First-principles data

crystal, space group, method, magnetic moment [μ_B/atom]
sodium technetate(VII), "Fd-3m, No. 227", DFT (r2SCAN), 0.0
tsumoite (bismuth monotelluride), -, DFT (r2SCAN), 0.0